the gas-phase ligand exchange In(CH3)3 + SiH2Cl2 → InH(CH3)2 + SiHCl2CH3 by ωB97M-V//ωB97X-D3(BJ) -> Eckart tunneling coefficient of the highest-lying transition state at 100 °C 1, Eckart tunneling coefficient of the highest-lying transition state at 200 °C 1, Eckart tunneling coefficient of the highest-lying transition state at 300 °C 1, Eckart tunneling coefficient of the highest-lying transition state at 400 °C 1
reaction of BCl₃ with SiHCl₃ to form BCl₂SiCl₃ and HCl in the gas phase by ωB97M-V//ωB97X-D3(BJ) -> Eckart tunneling coefficient of the highest-lying transition state at 100 °C 1.8, Eckart tunneling coefficient of the highest-lying transition state at 200 °C 1.4, Eckart tunneling coefficient of the highest-lying transition state at 300 °C 1.3, Eckart tunneling coefficient of the highest-lying transition state at 400 °C 1.2
the gas-phase oxidative addition MoCp2 + CH4 → MoH(CH3)Cp2 by ωB97M-V//ωB97X-D3(BJ) -> singlet-path transmission coefficient κ (Eckart tunneling, highest TS, 100 °C) 1.7, singlet-path transmission coefficient κ (Eckart tunneling, highest TS, 200 °C) 1.4, singlet-path transmission coefficient κ (Eckart tunneling, highest TS, 300 °C) 1.2, singlet-path transmission coefficient κ (Eckart tunneling, highest TS, 400 °C) 1.2
gas-phase reaction Hf(CH3O)3Cp + cyclo[NHSiH2NHSiH2] → Hf(cyclo[NSiH2NHSiH2])(CH3O)2Cp + CH3OH, second reactant: a molecular model of a silazane ring of two Si; surface modeled: silicon nitride by ωB97M-V//ωB97X-D3(BJ) -> Eckart tunneling coefficient of the highest-lying transition state at 100 °C 1.1, Eckart tunneling coefficient of the highest-lying transition state at 200 °C 1.1, Eckart tunneling coefficient of the highest-lying transition state at 300 °C 1.1, Eckart tunneling coefficient of the highest-lying transition state at 400 °C 1
gas-phase reaction HfCpCl3 + SiCl(OSiH3)3 → HfCl4 + Si(OSiH3)3(cyclo[CHCHCHCHCH]), second reactant: a molecular model of a chloride; surface modeled: silica by ωB97M-V//ωB97X-D3(BJ) -> Eckart tunneling coefficient of the highest-lying transition state at 100 °C 1, Eckart tunneling coefficient of the highest-lying transition state at 200 °C 1, Eckart tunneling coefficient of the highest-lying transition state at 300 °C 1, Eckart tunneling coefficient of the highest-lying transition state at 400 °C 1
gas-phase reaction MoOCl4 + Si(OCH3)(OSiH3)3 → MoO(CH3O)Cl3 + SiCl(OSiH3)3, second reactant: a molecular model of a methoxy group; surface modeled: silica by ωB97M-V//ωB97X-D3(BJ) -> Eckart tunneling coefficient of the highest-lying transition state at 100 °C 1, Eckart tunneling coefficient of the highest-lying transition state at 200 °C 1, Eckart tunneling coefficient of the highest-lying transition state at 300 °C 1, Eckart tunneling coefficient of the highest-lying transition state at 400 °C 1
gas-phase addition Ta((CH3)3CN)(N(CH3)2)3 + H2 → TaH((CH3)3CNH)(N(CH3)2)3 by ωB97M-V//ωB97X-D3(BJ) -> Eckart tunneling coefficient of the highest-lying transition state at 100 °C 6.6, Eckart tunneling coefficient of the highest-lying transition state at 200 °C 2.8, Eckart tunneling coefficient of the highest-lying transition state at 300 °C 2, Eckart tunneling coefficient of the highest-lying transition state at 400 °C 1.6
the gas-phase silylation Ru(dmpd)2 + SiH4 → Ru(SiH3)(dmpd) + Hdmpd, Hdmpd: 2,4-dimethyl-1,3-pentadiene, dmpd: 2,4-dimethylpentadienyl by ωB97M-V//ωB97X-D3(BJ) -> Eckart tunneling coefficient of the highest-lying transition state at 100 °C 1, Eckart tunneling coefficient of the highest-lying transition state at 200 °C 1, Eckart tunneling coefficient of the highest-lying transition state at 300 °C 1, Eckart tunneling coefficient of the highest-lying transition state at 400 °C 1
gas-phase oxygen transfer Ru(tmm)(CO)2 + N2O → RuO(tmm)(CO)2 + N2, tmm: trimethylenemethane by ωB97M-V//ωB97X-D3(BJ) -> singlet-path transmission coefficient κ (Eckart tunneling, highest TS, 100 °C) 1.5, singlet-path transmission coefficient κ (Eckart tunneling, highest TS, 200 °C) 1.3, singlet-path transmission coefficient κ (Eckart tunneling, highest TS, 300 °C) 1.2, singlet-path transmission coefficient κ (Eckart tunneling, highest TS, 400 °C) 1.1
reaction of NbI₅ with SiH₄ to form Nb(SiH₃)I₄ and HI in the gas phase by ωB97M-V//ωB97X-D3(BJ) -> Eckart tunneling coefficient of the highest-lying transition state at 100 °C 1, Eckart tunneling coefficient of the highest-lying transition state at 200 °C 1, Eckart tunneling coefficient of the highest-lying transition state at 300 °C 1, Eckart tunneling coefficient of the highest-lying transition state at 400 °C 1
the gas-phase oxygen transfer Ru(C2H5)Cp(CO) + N2O → RuO(C2H5)Cp(CO) + N2 by ωB97M-V//ωB97X-D3(BJ) -> singlet-path transmission coefficient κ (Eckart tunneling, highest TS, 100 °C) 1.8, singlet-path transmission coefficient κ (Eckart tunneling, highest TS, 200 °C) 1.4, singlet-path transmission coefficient κ (Eckart tunneling, highest TS, 300 °C) 1.3, singlet-path transmission coefficient κ (Eckart tunneling, highest TS, 400 °C) 1.2
metathesis reaction TaI₅ + SiH₂Cl₂ → TaHI₄ + SiHCl₂I in the gas phase by ωB97M-V//ωB97X-D3(BJ) -> Eckart tunneling coefficient of the highest-lying transition state at 100 °C 1, Eckart tunneling coefficient of the highest-lying transition state at 200 °C 1, Eckart tunneling coefficient of the highest-lying transition state at 300 °C 1, Eckart tunneling coefficient of the highest-lying transition state at 400 °C 1
gas-phase ligand exchange Ru(C2H5)Cp(CO)2 + AlCl3 → RuCpCl(CO)2 + Al(C2H5)Cl2 by ωB97M-V//ωB97X-D3(BJ) -> Eckart tunneling coefficient of the highest-lying transition state at 100 °C 1, Eckart tunneling coefficient of the highest-lying transition state at 200 °C 1, Eckart tunneling coefficient of the highest-lying transition state at 300 °C 1, Eckart tunneling coefficient of the highest-lying transition state at 400 °C 1
gas-phase reaction between AlCl₃ and atomic H yielding AlCl₂ and HCl by abstraction by ωB97M-V//ωB97X-D3(BJ) -> Eckart tunneling coefficient of the highest-lying transition state at 100 °C 1.3, Eckart tunneling coefficient of the highest-lying transition state at 200 °C 1.2, Eckart tunneling coefficient of the highest-lying transition state at 300 °C 1.1, Eckart tunneling coefficient of the highest-lying transition state at 400 °C 1.1
metathesis reaction MoO₂F₂ + Si₂H₆ → MoH(O)₂F + SiH₃SiH₂F in the gas phase by ωB97M-V//ωB97X-D3(BJ) -> Eckart tunneling coefficient of the highest-lying transition state at 100 °C 1, Eckart tunneling coefficient of the highest-lying transition state at 200 °C 1, Eckart tunneling coefficient of the highest-lying transition state at 300 °C 1, Eckart tunneling coefficient of the highest-lying transition state at 400 °C 1
gas-phase addition of H₂O to RuO₄ to form RuO₃(OH)₂ by ωB97M-V//ωB97X-D3(BJ) -> Eckart tunneling coefficient of the highest-lying transition state at 100 °C 2.2, Eckart tunneling coefficient of the highest-lying transition state at 200 °C 1.6, Eckart tunneling coefficient of the highest-lying transition state at 300 °C 1.4, Eckart tunneling coefficient of the highest-lying transition state at 400 °C 1.3